Computed values

According to r2SCAN, a Zn atom (bonded to 5 O; 2.27 Å from the defect) at interstitial H (charge +1; as a hydroxyl; nearest metals Zn at 2.3 Å, In at 2.7 Å, In at 2.7 Å, In at 2.8 Å and Zn at 3.0 Å) in amorphous InGaZnO4 (cooled at 3 K/ps) (remark: not checked against measurements; a learned potential made the glass; without the cell's charged background, about 0.2 eV higher per unit of positive charge; with the core hole its sign may differ) has a Zn 1s binding energy shift without final-state effects, relative to the Zn average in the defect-free film of -0.01 eV and an initial-state chemical shift of the Zn 1s XPS binding energy from the same atom's defect-free value of 0.21 eV.
According to r2SCAN-D4//PBE0-D3(BJ), the gas-phase reaction MoO2(NEtMe)2 → MoO2(NEtMe) + NEtMe (remark: not checked against measurements) has a bond dissociation enthalpy at 298 K of 314.1 kJ/mol.